First-principles data

When a Tc-on-Ga substitution in GaP (charge 0, atom: P with 1 Tc at 2.29 Å and 3 Ga at 2.38 Å, 2.3 Å from the defect) is calculated with HSE06 ΔSCF on r2SCAN geometries (remark: such values missed their lab check, which had only other elements; one k-point can split like atoms by about 0.3 eV), the core-level P 2p binding-energy shift (relative to the perfect crystal) is 0.00 eV. When a free-standing (112) slab of tetragonal (P42/nmc) ZrO2 with 8 cation layers (orientation given for a 3.6 × 3.6 × 5.2 Å bulk cell, each surface carrying 3 adsorbed HF per 37 Å²) is calculated with one-shot HSE06 on r2SCAN+rVV10 orbitals and geometries (remark: not checked against measurements; the bare film is only metastable; it may have no barrier to the lower form; sensitive to the arrangement of H; only metastable), the change in ionisation energy from the bare film (from the bulk band edge, mean of both faces) is 0.89 eV. When a vanadium-on-B substitution in cubic BN (F-43m) (N↑ − N↓ equivalent to 0 μB at q = +2 and 1 μB at q = +1) is calculated with r²SCAN (remark: such values missed their lab check), the emission width at 0 K (electron capture at charge +2) is 0.60 eV. We ran r2SCAN+rVV10 on a P-on-Se substitution in tetragonal ZnMgSe2 (P-4m2) (chemically ordered alloy) and found that its distance from the P atom to its nearest neighbour, Se (charge +2) is 2.30 Å and its displacement of the P atom from the lattice site (charge +2) is 1.19 Å. When Ga diffusion via vacancies in cubic TaC (Fm-3m) (substitutional on the C site, paired with V_C) is calculated with r²SCAN (remark: this method missed its lab check), the activation energy of diffusion at a fixed vacancy concentration is 3.31 eV. We ran r2SCAN+rVV10 on the band of the Si-H stretch of SiH bonded to Ge and two Si (one mode per cell) beside the reacting site before the step SiH2Cl2(g) → SiHCl2* + H* (at two bonded surface atoms (bare Ge and bare Ge)) on otherwise H-terminated Si(110) (cell area 1.3 nm²) and found that its mean length of the stretching bonds is 1.497 Å and its Cartesian force constant between the bond's two atoms (along the bond) is 15.6 eV/Å². When a single Sb adatom at an A step (with a square microfacet) of Ni(111) is calculated with transition-state theory on RPBE (remark: the same calculation in r2SCAN+rVV10 missed its lab check on barriers), the rate per path of hopping along the step's foot (25 °C) is 2e+06 s⁻¹, the rate per path of hopping along the step's foot (100 °C) is 3.4e+07 s⁻¹, the rate per path of hopping along the step's foot (250 °C) is 8.5e+08 s⁻¹ and the rate per path of hopping along the step's foot (400 °C) is 5.1e+09 s⁻¹. We ran binary-encounter-Bethe (BEB) theory on G0W0 levels//ωB97X-D3(BJ) on gaseous BiH (name: bismuth monohydride) (remark: not checked against measurements) and found that its electron-impact ionization rate coefficient (Maxwellian electrons, kT = 2 eV) is 6.5e-16 m³/s, its electron-impact ionization rate coefficient (Maxwellian electrons, kT = 3 eV) is 3.7e-15 m³/s, its electron-impact ionization rate coefficient (Maxwellian electrons, kT = 5 eV) is 1.7e-14 m³/s and its electron-impact ionization rate coefficient (Maxwellian electrons, kT = 10 eV) is 6.3e-14 m³/s. When a C vacancy adjacent to a S-on-C substitution in 4H-SiC (4H polytype, charge +1, spin 1/2, on the hexagonal site of C and the quasi-cubic site of C, about Cs symmetry, nucleus: Si with 4 C at 1.87 to 1.90 Å, 3.07 Å from the atom with the most spin, mean of 2 alike) is calculated with HSE (remark: rough, as it's sensitive to the k-mesh; the isotropic part lacks core polarization), the isotropic ²⁹Si hyperfine coupling a is -5.70 MHz and the axial ²⁹Si hyperfine coupling b (A∥ = a + 2b) is -2.49 MHz. When a Ga atom (bonded to 4 O; to 5 O without the defect; 2.81 Å from the defect) at interstitial H (charge -1; as H on metal; nearest metals Ga at 1.5 Å, Ga at 2.6 Å, Ga at 2.8 Å, Ga at 3.4 Å and Zn at 3.4 Å) in amorphous In-Ga-Zn oxide (In:Ga:Zn = 1:2:1) is calculated with HSE06 on r2SCAN geometries (remark: such values missed their lab check; a learned potential made the glass; usually not the lowest form at this charge; includes a lasting rearrangement of the glass), the quadrupole coupling C_Q of ⁷¹Ga is 24.1 MHz. We ran PBE0-D3(BJ)//ωB97X-D3(BJ) on the protonolysis channel of the gas-phase RhF6 + CH3CH(CH3)OH reaction leading to Rh(CH3CH(CH3)O)F5 + HF (remark: the same calculation in ωB97M-V missed its lab check on transition metals' reaction enthalpies; spin-contaminated; a ground state's spin is unsure; a species has a lower, rearranged form) and found that its reaction enthalpy at 298 K is -118.5 kJ/mol. We ran HSE06 on r2SCAN geometries on an O atom (bonded to 2 In and 1 Zn at 1.94 to 2.25 Å) in amorphous ternary oxide containing indium and zinc in a mole ratio of 1 to 5 (no defects, quench #6) (remark: such values missed their lab check; a learned potential made the glass) and found that its quadrupole coupling C_Q of ¹⁷O is -2.71 MHz. When an adatom of K on free-standing monolayer phosphorene is calculated with dielectric-dependent range-separated hybrid r2SCAN (remark: depends on the cell's size; a charge is only barely stable; such values missed their lab check), the transition level above valence band (0/-1) is 2.01 eV, the transition level below conduction band (0/-1) is 0.14 eV and the transition level relative to the vacuum level (0/-1) is -3.74 eV. When a single Au adatom on bare rutile TiO2(110) is calculated with transition-state theory on PBEsol with r2SCAN+rVV10's prefactor (remark: the same calculation in r2SCAN+rVV10 missed its lab check on barriers; depends on the slab's thickness), the rate per path of hopping in the easiest direction (25 °C) is 4.9e+08 s⁻¹, the rate per path of hopping in the easiest direction (100 °C) is 2.6e+09 s⁻¹, the rate per path of hopping in the easiest direction (250 °C) is 1.7e+10 s⁻¹ and the rate per path of hopping in the easiest direction (400 °C) is 5e+10 s⁻¹. We ran r2SCAN ΔSCF on r2SCAN+rVV10 geometries on an N atom (bonded to 2 C and Si, and to Mo of the surface; one of 2 alike) of intact adsorbed SiH2(NEt2)2 on bare Mo(110) slab (areal coverage of 0.65 per square nanometer) (remark: not checked against measurements; at best metastable, as a reacted form is lower) and found that its core-level N 1s binding-energy shift (relative to N bonded to 2 C and Si in gaseous SiH2(NEt2)2, after adding the adsorbate-free surface's work function) is -0.12 eV, its initial-state part of the N 1s shift (relative to N bonded to 2 C and Si in gaseous SiH2(NEt2)2, after adding the adsorbate-free surface's work function) is 2.39 eV and its final-state (screening) part of the N 1s shift (relative to N bonded to 2 C and Si in gaseous SiH2(NEt2)2, after adding the adsorbate-free surface's work function) is -2.51 eV. We ran RPBE on r2SCAN geometries on Nb migration by the interstitial mechanism in MoP (P-6m2) (remark: not checked against measurements) and found that its migration barrier (within the (001) plane) is 1.36 eV, its migration barrier (in all three dimensions) is 1.66 eV, its solution energy at the highest saddle (against bulk Nb) is 7.65 eV, its energy of the true interstitial above the lowest form, where it takes a host atom's site is 0.66 eV and its migration barrier as a true interstitial, never resting on a host atom's site is 0.70 eV. When the reaction O-H* + Ga2Cl6 → O-Ga2Cl5* + HCl (first ligand exchange) on hydroxylated α-Al2O3(0001) surface (15.3 bridging OH nm⁻²) (1.37 nm² surface cell) is calculated with HSE06-D3(BJ)//r2SCAN+rVV10 (remark: r2SCAN+rVV10 missed its lab check on barriers; a barrierless path may exist; a higher saddle may lie on the way), the activation barrier (from the adsorbed state) is 1.23 eV and the transition-state energy (relative to the separated reactants) is -1.49 eV. When a H interstitial adjacent to a Hf vacancy in monoclinic HfO2 (P21/c) (net magnetization 0 μB (q = -1), 1 μB (q = -2), metastable geometry for q = -2) is calculated with HISS (remark: a lower electronic state was found; one charge is never the lowest (negative U); from an extrapolated curve; such values missed their lab check), the relaxation energy (charge -2, from the geometry of charge -1) is 4.80 eV. We ran r2SCAN+rVV10 on a free-standing (001) film of 6 cation layers cut from monoclinic (P21/c) Hf0.5Zr0.5O2 (Hf and Zr in alternate planes, 2×1 cell, bare, doped with 1 N for O and 1 F for O per 53 Å² cell, dopants in the outermost cation layer at the face with the lower vacuum level before doping) (remark: this method missed its lab check) and found that its segregation energy from the film's middle (negative if favorable) is -0.866 eV per N. We ran r²SCAN on an O atom (bonded to 1 Ga and 2 Zn; 3.42 Å from the defect) at an O vacancy (charge +2; the missing O was bonded to 1 In, 1 Ga and 2 Zn; nearest metals Zn at 2.1 Å, Zn at 2.3 Å, Ga at 2.3 Å, In at 2.6 Å and Ga at 2.9 Å) in amorphous 1:1:4 indium-gallium-zinc oxide (remark: not checked against measurements; a learned potential made the glass; without the cell's charged background, about 0.2 eV higher per unit of positive charge; with the core hole its sign may differ) and found that its initial-state O 1s binding-energy shift (relative to its element's mean in the defect-free film) is 0.23 eV and its initial-state O 1s binding-energy shift (relative to the same atom without the defect) is 0.12 eV. We ran PBEsol with a finer k-mesh on r2SCAN+rVV10 geometries on a w-Al0.67Sc0.33N(0001) capacitor (Mo(110) electrodes, shorted, V = 0) (8 cation planes thick, ordered alloy with zigzag chains of the rarer cation, bcc Mo strained to fit the film, abrupt single-domain model, with Al in place of the metal of the electrode's first plane at its top interface, polarized away from the top interface) (remark: the same calculation in HSE06 missed its lab check; an electrode reconstructed) and found that its electron barrier (interface that the polarization points away from) is 0.51 eV, its electron barrier (interface that the polarization points toward) is 1.20 eV, its hole barrier (interface that the polarization points away from) is 2.42 eV and its hole barrier (interface that the polarization points toward) is 1.72 eV. We ran harmonic transition-state theory on optB88-vdW//rev-vdW-DF2 on the reaction Ru(cymene)(chd)* → Ru(cyclo[CH2CHCHCHCHCH])(cymene)* + H* on Ru(10-15) (chd: 1,3-cyclohexadiene, cymene: p-cymene) (remark: the same calculation in rev-vdW-DF2 missed its lab check on barriers; an adsorbate's ring lies on the surface, and has nearly left its metal) and found that its log10 of the forward rate constant in s⁻¹ (200 °C) is 12.3, its log10 of the forward rate constant in s⁻¹ (300 °C) is 12.4, its log10 of the forward rate constant in s⁻¹ (400 °C) is 12.4 and its log10 of the backward rate constant in s⁻¹ (300 °C, per site at unit coverages) is 6.7. We ran r²SCAN on a free-standing (100) slab, 1.22 nm thick, of cubic AlPt (P213) (10 atomic layers, Al/Pt termination on both surfaces, each cut 0.92 Å above the next Al/Pt layer, ordered N adlayer on the top surface at 4.2 atoms/nm², T = 300 K, transport along the lower-conductance in-plane <100> direction) (remark: not checked against measurements; the adsorbed layer is unstable against desorbing as molecules) and found that its ballistic conductance per width (Fermi level shifted by -0.2 eV) is 3.38 G₀/nm, its ballistic conductance per width (Fermi level shifted by -0.1 eV) is 3.24 G₀/nm, its ballistic conductance per width (Fermi level shifted by +0.1 eV) is 3.28 G₀/nm and its ballistic conductance per width (Fermi level shifted by +0.2 eV) is 3.87 G₀/nm. We ran HSE06 on r2SCAN geometries on Sn-substituted BP (F-43m, B-site dopant fraction 6.25%, dopant concentration 2.7×10²¹ cm⁻³) (periodically repeated neutral dopants, lattice constants fixed at the undoped r2SCAN values, no SOC) (remark: this method missed its lab check) and found that its optical effective mass of the electrons is 0.430 m_e and its unscreened plasma energy is 2.93 eV. We ran GGA-PBEsol on AlAs (F-43m) (in shear on (110) along [001], other stresses relaxed) (remark: not checked against measurements; the crystal gives way abruptly) and found that its engineering shear strain at the peak stress is 26.7 %. We ran r²SCAN on interstitial La in amorphous W64B20N16 (relaxed from the largest voids, site-averaged) (remark: a learned potential made the glass) and found that its Bader charge of La (at rest) is 1.48 e, its Bader volume of La (at rest) is 18.1 Å³, its magnetic moment of La (at rest) is 0 μB and its distance from La to its nearest atom (at rest) is 2.42 Å. When Mo solute atom in the Σ9 (221)/[1-10] symmetric tilt GB of face-centred cubic Rh (solute at the most compressed Rh site of the GB, 1 atom per 0.87 nm²) is calculated with r²SCAN (remark: this method missed its lab check), the segregation energy from a substitutional site in bulk Rh (negative if bound) is 0.05 eV. We ran BEEF-vdW on rev-vdW-DF2 geometries on an ordered monolayer of the phosphonic acid C8H19O3P (R-PO(OH)2 → RPO3H* + H*, R = octyl, H* on a surface anion) on bare tetragonal SrTiO3(001), TiO2-ended (remark: not checked against measurements; a small difference, which magnifies errors; at one density or more, a proton has passed between the heads, so the equation gives their average form) and found that its reaction energy per added molecule (on going from 3.30 to 4.95 per nm², negative if favourable) is -0.8 eV. We ran r2SCAN+rVV10 on antipolar orthorhombic (Pbca) ZrO2 with N on 1.56% of the anion sites and H on 1.56% of the anion sites (Zr32O62NH periodic cell, no epitaxial constraint, relaxed lattice) and found that its effective coordination number of Zr is 6.8, its mean bond length of Zr is 2.150 Å, its effective coordination number of O is 3.4, its mean bond length of O is 2.147 Å, its effective coordination number of N is 4.0 and its mean bond length of N is 2.139 Å. We ran ωB97X-D3(BJ) on gaseous Pt((CH3)3CNH)(acac) (acac: acetylacetonate) and found that its dipole moment is 1.00 D. When the recoil ejection of Ga from the surface of clean GaN(10-10) (Ga sitting 0.26 Å below the top atom, 3-fold coordinated to substrate N, kicked straight out along the normal, lateral cell area 0.99 nm², 0 K) is calculated with r2SCAN+rVV10 on r2SCAN geometries (remark: not checked against measurements), the frozen-atom removal energy (to take neutral Ga far away with every atom frozen) is 9.19 eV. We ran r2SCAN on HSE06 geometries on Sn on a lattice site adjacent to Be on a lattice site in cubic C (Fd-3m) (charge -1, spin 1/2, about C3v symmetry, nucleus: Sn with 6 C at 1.93 to 2.46 Å and 1 Be at 1.96 Å, part of the defect, 1.96 Å from the atom with the most spin) (remark: the isotropic part lacks core polarization) and found that its isotropic ¹¹⁹Sn hyperfine coupling a is -6682 MHz and its axial ¹¹⁹Sn hyperfine coupling b (A∥ = a + 2b) is -352 MHz.